DFT results

Calculations on solid Pb(C15H27Si)2 (C15H27Si has SMILES Cc1c(C)c([Si](C)(C)C(C)(C)C)[c-](C)c1C) (molecular crystal, space group P21/c, 2 formula units per primitive cell, an ordered model of a disordered crystal) with rev-vdW-DF2 yield a density of 1.421 g/cm³ and a lattice constant along the unique axis of 9.211 Å. Calculations on the gas-phase dissociative electron attachment e⁻ + PdCpH → PdCp⁻ (rearranged) + H with PBE0-D3(BJ)//ωB97X-D3(BJ) (remark: not checked against measurements) yield a thermochemical threshold energy at 0 K of 1.09 eV. With HSE06 on r2SCAN geometries, we obtain for an O atom (bonded to 2 Ga and 1 Zn; 2.94 Å from the defect) at an O vacancy (charge +2; the missing O was bonded to 2 Ga and 2 Zn; nearest metals Ga at 2.2 Å, Zn at 2.4 Å, Ga at 2.4 Å, Zn at 2.7 Å and Zn at 2.8 Å) in amorphous Ga-Zn oxide (Ga:Zn = 2:1) (remark: such values missed their lab check; a learned potential made the glass) a quadrupole coupling C_Q of ¹⁷O of -5.77 MHz. With HISS, we obtain for a Ge vacancy near the interface of SiO2 on Ge(001) (3.4 Å into the Ge from interface 1, at a site bonded to 4 Ge) (remark: one site in one model; shallow levels aren't counted; a nearby site is lower; a lower state of another sort isn't counted) a stable charge with the Fermi level at the VBM of Ge of 0.00 e and a stable charge with the Fermi level at the CBM of Ge of -2 e. Calculations on the etch step (*O)2Si(OH)2 + H2O(g) → (*O)Si(OH)3 + *OH (H2O breaking the Si-O back bond; once the site has reacted with 1 H2O) on α-cristobalite SiO₂(101) at 4.9 NH₂/nm² (1.63 nm² supercell) with transition-state theory on HSE06-D3(BJ)//r2SCAN+rVV10 with a ωB97M-V cluster correction (remark: r2SCAN+rVV10 missed its lab check on barriers; the surface is metastable, as it has a lower form) yield a log10 of the rate of crossing the barrier in s⁻¹ (from the gas at 1 Torr, per free site, 25 °C) of -17.2, a log10 of the rate of crossing the barrier in s⁻¹ (from the gas at 1 Torr, per free site, 250 °C) of -9.2, a log10 of the rate of crossing the barrier in s⁻¹ (from the gas at 1 Torr, per free site, 600 °C) of -4.9, a log10 of the rate constant of crossing the barrier in s⁻¹ (from the adsorbed state, 25 °C) of -13.3, a log10 of the rate constant of crossing the barrier in s⁻¹ (from the adsorbed state, 250 °C) of -2.4 and a log10 of the rate constant of crossing the barrier in s⁻¹ (from the adsorbed state, 600 °C) of 3.3. With optB88-vdW//rev-vdW-DF2, we obtain for the reaction HCN* → CH* + N* on Al-terminated Ni2Al3(10-11) (remark: the same calculation in rev-vdW-DF2 missed its lab check) an activation barrier from the adsorbed reactant of 1.35 eV and an energy of the transition state relative to the gas-phase reactant of -1.19 eV. With rev-vdW-DF2, we obtain for RuO4 adsorbed on bare Ni(111) (coverage 1.20 per nm², intact) (remark: the same calculation in r2SCAN+rVV10 missed its lab check) an adsorption energy (negative if bound) of -3.60 eV. With r2SCAN+rVV10//rev-vdW-DF2, we obtain for the dissociation of adsorbed CH₂ into adsorbed CH and adsorbed H on the Si-terminated (011) surface of IrSi (b < a < c setting) precovered with 7.6 Si per nm² (1.57 nm² surface supercell) (remark: the same calculation in rev-vdW-DF2 missed its lab check on clean surfaces' barriers) an activation barrier from the adsorbed reactant of 1.36 eV, a reverse activation barrier from the separately adsorbed products of 1.96 eV and an energy of the transition state less that on the clean surface, both relative to the gas of -0.83 eV. Calculations on vacancy-mediated migration of Nb in orthorhombic RhSi in Pnma (Rh-site species + V_Rh pair, cell setting with b < a < c) with PBEsol on r2SCAN geometries (remark: not checked against measurements; an upper bound; activation energies built on it missed their lab check) yield a migration barrier (along [010]) of 2.79 eV, a upper bound on the migration barrier (in all three dimensions) of 3.11 eV and a top of the highest hop in which the guest moves (above the lowest guest-vacancy pair) of 1.80 eV. With hybrid DFT (HSE06), we obtain for O on N's site next to Si on B's site in h-BN in P63/mmc (at the measured lattice, charge +1, spin 1/2, about Cs symmetry, nucleus: Si with 2 N at 1.68 Å and 1 O at 1.75 Å, part of the defect and with the most spin) (remark: the isotropic part lacks core polarization) a principal ²⁹Si hyperfine value (smallest in size) of -1031 MHz, a principal ²⁹Si hyperfine value (middle in size) of -1032 MHz and a principal ²⁹Si hyperfine value (largest in size) of -1219 MHz. With DFT (r2SCAN), we obtain for Re-doped InGaZnO₄ (R3m, 11.1% of In sites substituted, 1.4×10²¹ cm⁻³) (crystal with separate Ga and Zn layers, neutral dopants in a periodic supercell, undoped r2SCAN lattice parameters, without SOC) (remark: not checked against measurements) a computed band gap of the undoped host of 1.749 eV. Calculations on the H-transfer step from adsorbed CF₃C(O)CCOH to the Rh(100) surface, CF₃C(O)CCOH* → CF₃C(O)CCO* + H* with harmonic transition-state theory on r2SCAN+rVV10//rev-vdW-DF2 (remark: the same calculation in rev-vdW-DF2 missed its lab check on barriers) yield a log10 of the forward rate constant in s⁻¹ (200 °C) of 1.7, a log10 of the forward rate constant in s⁻¹ (300 °C) of 3.8, a log10 of the forward rate constant in s⁻¹ (400 °C) of 5.2, a log10 of the backward rate constant in s⁻¹ (300 °C, per site at unit coverages) of 2.4 and a log10 of the reaction probability per collision from the gas (300 °C) of 0.0. With LAK on r2SCAN geometries, we obtain for 1.3×10²¹ cm⁻³ V-doped SiC (polytype 4H, P63mc, Si-site dopant fraction 2.78%) (ordered array of neutral impurities on quasi-cubic (k) sites, 4 nearest-neighbor C, pure host's r2SCAN lattice, local symmetry C1h, spin-orbit coupling neglected) (remark: not checked against measurements; another form is close in energy, and other methods may prefer it) a shift of the valence band edge on doping (aligned at the host's cores) of -0.085 eV, a spectral weight kept by the valence band edge of 93 %, a share of the valence band edge on V of 1.4 % and a spin splitting of the valence band edge (minority minus majority) of 0.004 eV. Calculations on Mn diffusion along the Σ5 (210)[001] symmetric tilt grain boundary in fcc Ir with RPBE (remark: the same calculation in r2SCAN missed its lab check) yield an energy of the substitutional Mn above the most stable state of Mn there of 0.00 eV, an energy of the pair of substitutional Mn and a vacancy on Ir sites above the most stable state of Mn there of 1.15 eV and an energy of the Mn interstitial or interstitialcy above the most stable state of Mn there of 1.09 eV. Calculations on B on Ga's site next to a vacancy of As in zinc-blende GaAs in F-43m (net spin 0 μB at charge +1 and 1 μB at charge 0, in a metastable form at charge 0) with r2SCAN + one-dimensional multiphonon theory with HSE06 coupling (remark: from an extrapolated curve; other routes probably dominate; such values missed their lab check badly, and real capture can be far faster) yield a direct multiphonon capture cross-section at 300 K (hole capture at charge 0) of 1.4e-19 cm². With RPBE on rescaled r2SCAN geometries, we obtain for a free-standing (101̄1) slab, 0.74 nm thick, of hexagonal VSi₂ in P6₂22 ([12̄10] transport at 300 K, 16-atomic-layer slab with two Si-terminated surfaces, each cleaved 0.60 Å above the underlying Si layer) (remark: not checked against measurements; functionals differ widely on its moments) a ballistic conductance per width (Fermi level shifted by -0.2 eV) of 2.92 G₀/nm, a ballistic conductance per width (Fermi level shifted by -0.1 eV) of 2.80 G₀/nm, a ballistic conductance per width (Fermi level shifted by +0.1 eV) of 1.89 G₀/nm and a ballistic conductance per width (Fermi level shifted by +0.2 eV) of 1.66 G₀/nm. Calculations on a surface Si atom (bonded to Cl, 2 Si and Ge; 3.4 Å below the adsorbate-free surface's top heavy atom) beside intact adsorbed RuO4 on Cl-terminated Si₀.₅Ge₀.₅(100)-(2×1) (one Cl per dimer atom) (surface coverage 0.82 nm⁻²) with r2SCAN+rVV10 (remark: one random arrangement of the alloy; at best metastable, as a reacted form is lower; a bond of the surface opens) yield a bond length Si-Cl of 2.11 Å, a shortest bond length Si-Si of 2.34 Å, a longest bond length Si-Si of 2.39 Å and a bond length Si-Ge of 2.40 Å. With optB88-vdW//rev-vdW-DF2, we obtain for SiH₃Cl* → SiH₂Cl* + H* on Si-terminated TaSi₂(101̄2) with 11.8 Si/nm² preadsorbed (1.53 nm² surface supercell) (remark: the same calculation in rev-vdW-DF2 missed its lab check on clean surfaces' barriers; it binds differently on the clean surface) an energy of the transition state less that on the clean surface, both relative to the gas of 0.85 eV. Calculations on an O atom (in C13H17HfO; bonded to C and Hf) of reacted Hf(MeCp)2Me(OMe) (split into C13H17HfO (on O) and CH3 (on Ru)) on Ru(0001) slab with an ordered (2×2) overlayer of O adatoms in threefold hcp positions (¼ monolayer) (surface coverage 0.57 nm⁻²) with RPBE ΔSCF on r2SCAN+rVV10 geometries (remark: not checked against measurements; other products may be lower) yield a core-level O 1s binding-energy shift (relative to O bonded to C and Hf in gaseous Hf(MeCp)2Me(OMe), after adding the adsorbate-free surface's work function) of -0.38 eV. Calculations on crystalline Si₃Ge (P-4m2) with 2.5×10²⁰ cm⁻³ of N impurities at 2.08% Ge-site occupancy (ordered alloy, periodic neutral dopants, undoped r2SCAN lattice, site symmetry m, no SOC) with TASK on r2SCAN geometries (remark: not checked against measurements; another form is close in energy, and other methods may prefer it) yield a shift on doping of the lowest level into which the valence band edge splits (majority spin) of -0.034 eV, a spectral weight of the lowest level into which the valence band edge splits (majority spin) of 60 %, a shift on doping of the second-lowest level into which the valence band edge splits (majority spin) of 0.038 eV and a spectral weight of the second-lowest level into which the valence band edge splits (majority spin) of 34 %. With r2SCAN molecular dynamics, we obtain for the recoil ejection of WCl from the surface of Cl/W(110) at a coverage of 1.2 atoms/nm² (collective kick of the WCl unit (shared ligands in) along the surface normal, outward, 10 W–W and 2 Cl–W bonds to the surface, W at −1.91 Å relative to the highest atom, 0.85 nm² cell, 0 K, one 11.95 eV trajectory) a gain in potential energy (at 175.95 fs) of 9.86 eV, a gain in potential energy (at 242.75 fs) of 10.14 eV and a gain in potential energy (at 349.92 fs) of 10.31 eV. Calculations on a Zn atom (bonded to 4 O; 3.28 Å from the defect) at an O vacancy (charge +2; the missing O was bonded to 2 Ga and 2 Zn; nearest metals Zn at 2.1 Å, Ga at 2.5 Å, Zn at 2.5 Å, Ga at 3.3 Å and Ga at 3.3 Å) in amorphous In-Ga-Zn oxide (In:Ga:Zn = 1:3:6) with DFT (r2SCAN) (remark: not checked against measurements; a learned potential made the glass; includes a lasting rearrangement of the glass; without the cell's charged background, about 0.2 eV higher per unit of positive charge; with the core hole its sign may differ) yield an initial-state Zn 1s binding-energy shift (relative to its element's mean in the defect-free film) of -0.45 eV and an initial-state Zn 1s binding-energy shift (relative to the same atom without the defect) of -0.18 eV. Calculations on Cd on Ga's site next to Mg on Ga's site in wurtzite GaN in P63mc (net spin 1 μB at charge -1 and 0 μB at charge -2) with DFT (r2SCAN) (remark: the pair isn't bound at some charges; such barriers missed their lab check, and real ones can be far lower) yield a classical capture barrier from the configuration-coordinate curves (electron capture at charge -1) of 0.76 eV, a Marcus capture barrier (electron capture at charge -1) of 1.34 eV and a Marcus capture barrier (hole capture at charge -2) of 0.16 eV. Calculations on a free-standing (111) film of 6 cation layers cut from polar orthorhombic (Pca21) HfO2 (polar axis c, with 1 × (OH⁻ added on the positive face and H⁺ added on the negative face), doped with 2 N for O and 1 O vacancy per 45 Å² cell, dopants in the outermost cation layer at the polarization's positive face) with r2SCAN+rVV10 (remark: not checked against measurements; includes a lasting rearrangement of the host) yield a mean change on doping in the bond vectors of cation layer 1 (counted from the polarization's positive face) of 0.38 Å, a mean change on doping in the bond vectors of cation layer 2 (counted from the polarization's positive face) of 0.05 Å, a mean change on doping in the bond vectors of cation layer 3 (counted from the polarization's positive face) of 0.01 Å, a mean change on doping in the bond vectors of cation layer 4 (counted from the polarization's positive face) of 0.00 Å, a mean change on doping in the bond vectors of cation layer 5 (counted from the polarization's positive face) of 0.00 Å and a mean change on doping in the bond vectors of cation layer 6 (counted from the polarization's positive face) of 0.00 Å. With hybrid DFT (HSE06), we obtain for the Al_C–O_C center in cubic C in Fd3̄m (charge 0, spin 1/2, about Cs symmetry, nucleus: Al with 1 O at 1.71 Å and 3 C at 1.77 to 1.80 Å, part of the defect, 2.66 Å from the atom with the most spin) (remark: the isotropic part lacks core polarization) an isotropic ²⁷Al hyperfine coupling a of -3.48 MHz and an axial ²⁷Al hyperfine coupling b (A∥ = a + 2b) of 1.26 MHz. Calculations on the gas-phase dissociative ionization e⁻ + Pd(NH2)(hfac) → Pd(hfac)⁺ + NH2 + 2 e⁻ (hfac: hexafluoroacetylacetonato) with r2SCAN-D4//ωB97X-D3(BJ) (remark: not checked against measurements) yield a thermochemical threshold energy at 0 K of 10.65 eV. With r2SCAN+rVV10, we obtain for a top Hf atom (originally bonded to 6 F; already out on the surface, 6.3 Å from its lattice site) carrying 1 dmae (the surface has 1 F fewer; dmae = 2-dimethylaminoethoxide) on fluorinated m-HfO₂(1̄11) with 18.3 F/nm² (reconstructed surface, 1.31 nm² cell) (remark: the surface has many rebuilt forms, and lower ones may exist; the surface is metastable, as it has a lower form) a Bader charge of the Hf atom of 2.77 e, a total Bader charge of the ligands of -0.48 e, an outward displacement of the Hf atom of -1.17 Å, a length of the Hf atom's shortest bond to the surface of 2.08 Å and a number of the Hf atom's remaining bonds to the surface of 3. With hybrid DFT (HSE06), we obtain for a Si atom (bonded to 3 O at 1.64 to 1.66 Å and 1 Si at 2.59 Å; 1.9 Å from the defect's centre; 2.1 Å into the amorphous SiO2 from the interface at the Si face (0001) of 4H-SiC) at an O vacancy with added F (charge -1; 0.8 Å into the amorphous SiO2 from the interface at the Si face (0001) of 4H-SiC) in a stack of SiO₂ on the {0001} faces of 4H-SiC (remark: one small model of the interface; the passivant doesn't stay bonded at the defect) an intrinsic-atomic-orbital (IAO) charge of Si (ground state) of 1.39 e. Calculations on Si3Ge (P-4m2) with Ti on 2.08% of the Si sites (7.5×10²⁰ cm⁻³) (ordered alloy, periodic array of neutral dopants, site beside 2 Si and 2 Ge, at the undoped r2SCAN lattice, no spin-orbit coupling) with DFT (r2SCAN) (remark: not checked against measurements) yield an energy of the conduction valley at 0.33 of the way from Γ to Z relative to the band edge (undoped host) of 0.189 eV. Calculations on the aqueous cleavage of the Ge-Si bond of Ge(SiH3)(OH)2-SiH3 (a cluster model of SiGe) by OH⁻ (4 further explicit waters, etchant at 1 mol/L, associative path) with r2SCAN-D4/SMD//B3LYP-D4 (remark: this method missed its lab check; the change with temperature is unreliable; ωB97M-V's barriers for Ge and SiGe are far above those from measured etch rates) yield a log10 of the Eyring rate per bond in s⁻¹ (80 °C, 1 mol/L of etchant) of 0.5. With DFT (r2SCAN), we obtain for an additional niobium atom in the amorphous ZrB₂ matrix (geometry-optimized from the largest cavities, site average) (remark: this method missed its lab check; a learned potential made the glass; single hops understate the barrier to diffusion) a barrier of the easiest single hop of 1.92 eV and a solution energy at the easiest hop's saddle (against bulk Nb) of 2.14 eV. Calculations on the Ca_Al–La_Al center in alpha-Al₂O₃ in R3̄c (charge 0, spin 1/2, about C1 symmetry, nucleus: O with 4 Al at 1.85 to 1.99 Å, 2.58 Å from the atom with the most spin) with hybrid DFT (HSE06) yield a net p spin on the atom (in its PAW sphere) of 0.018 electrons.